Calculated properties

low-cristobalite SiO2(101) carrying 4.9 single (Q³) SiOH groups per 100 Å², reaction O-Sn(iPr)(NMe2)2* + H2O → O-Sn(iPr)(NMe2)(OH)* + HNMe2 (co-reactant's ligand exchange; following O-H* + Sn(iPr)(NMe2)3 → O-Sn(iPr)(NMe2)2* + HNMe2; the grafted Sn is bonded to one O of the surface), in-plane supercell area of 1.63 nm² by transition-state theory on HSE06-D3(BJ)//r2SCAN+rVV10 with a CCSD(T) cluster correction (remark: r2SCAN+rVV10 missed its lab check on barriers; the products lie above the transition state) → log10 reaction rate (s⁻¹ per free site, from the gas, 1 Torr, 300 °C) 4.6, log10 reaction rate (s⁻¹ per free site, from the gas, 1 Torr, 400 °C) 4.2, log10 of the first-order rate constant in s⁻¹ for barrier crossing from the adsorbed state at 100 °C 9.4, log10 of the first-order rate constant in s⁻¹ for barrier crossing from the adsorbed state at 200 °C 10.0, log10 of the first-order rate constant in s⁻¹ for barrier crossing from the adsorbed state at 300 °C 10.4, log10 of the first-order rate constant in s⁻¹ for barrier crossing from the adsorbed state at 400 °C 10.7
SiI2(CH3)2(a) → SiI2CH3(a) + CH3(a) on the copper (111) surface by harmonic transition-state theory on RPBE//rev-vdW-DF2 (remark: the path may rise further; only an estimate, as no saddle converged; further bonds break past the saddle) → base-10 logarithm of the reactive sticking coefficient at 300 °C -20.4
SnSSe/HfSe2 heterobilayer, SnSSe top layer (Se-Sn-S from below) offset by 5/6 of the cell's long diagonal from AbC CaB stacking, strain-matched to a common lattice, stacking letters run upward with anion sites capitalized, AbC AbC falls at 1/3 by r2SCAN+rVV10 (remark: not checked against measurements) → total energy referenced to the AbC AbC stacking order 50.61 meV per unit cell, van der Waals gap (distance between facing atomic planes) 3.536 Å, out-of-plane potential difference (top minus bottom, in vacuum) -266.6 mV
a-SiO_x with x = 1.75 (simulation cell: Si40O70), reaction Si-O + HBr → Si-Br + H-O of one molecule with one Si-O bond, single typical site: bond length 1.62 Å, Si under attack with 4 O neighbors, departing O with 2 Si neighbors and a bond angle of 127° by r2SCAN+rVV10 (remark: the glass is a bond-switching model) → calculated Γ-point band gap of the cell before the molecule is introduced 4.81 eV, calculated Γ-point band gap of the supercell in the pre-reaction complex 4.79 eV
cubic AlSc [Pm-3m], Re diffusing by the vacancy mechanism, on the Al sublattice, in a pair with one Al vacancy by PBEsol on r2SCAN geometries (remark: the same calculation in r2SCAN missed its lab check) → diffusion activation energy at constant vacancy concentration 2.92 eV
hexagonal MoC [P-6m2], Si diffusing by the vacancy mechanism, at a C lattice site with a paired C vacancy, rich limits bounded by the pure elements or by spontaneously forming vacancies, no competing compounds included by optB86b-vdW on r2SCAN geometries (remark: the same calculation in r2SCAN missed its lab check; diffusion in real samples may be far faster) → diffusion activation energy at the equilibrium vacancy concentration under Mo-rich conditions 3.89 eV, diffusion activation energy at the equilibrium vacancy concentration under C-rich conditions 4.34 eV
non-crystalline In–Ga–Zn oxide with [In]:[Ga]:[Zn] = 2:1:3, O atom (bonded to 2 In and 2 Zn; 2.88 Å from the defect) at an O vacancy holding one H (charge -1; as H on metal; the missing O was bonded to 1 In, 1 Ga and 1 Zn; nearest metals Zn at 1.7 Å, Ga at 1.7 Å, In at 2.3 Å, In at 2.8 Å and Zn at 3.2 Å) by r2SCAN meta-GGA (remark: such values missed their lab check; a learned potential made the glass; it may ionize in a larger cell; metals trap two of the electrons, and in HSE06 such forms are almost never as stable as charge +1; the sign means little, as η is near 1) → nuclear quadrupole coupling constant C_Q of ¹⁷O -2.49 MHz, EFG tensor asymmetry 0.93
Ag(111) clean surface, reaction TiCl4 → TiCl3* + Cl* (dissociative adsorption), A = 1.15 nm² per surface cell by r2SCAN+rVV10 (remark: a structure isn't fully relaxed) → Bader charge on the reacting Ag atom in the transition state 0.13 e, Bader charge on the reacting Ti atom in the transition state 1.80 e, Bader charge on the reacting Cl atom in the transition state -0.59 e